First-principles data

According to r2SCAN, VPt4Si5 [P3m1] (+0.8% (0001) biaxial strain) has a unit-cell parameter a of 3.964 Å, a c of 11.96 Å, a density of 9.912 g/cm^3, a mean NN distance of 2.452 Å, a minimum distance from Pt to its nearest neighbors of 2.406 Å and a maximum first-shell bond length around platinum of 2.819 Å.